Simulation summary

| crystal | space group | case | method | density of states within about 0.2 eV of the Fermi level [states/eV per atom] |
|---|---|---|---|---|
| (100) TiZrN surface | Pmn21 | 4.7 Å slab | LDA | 1.004 |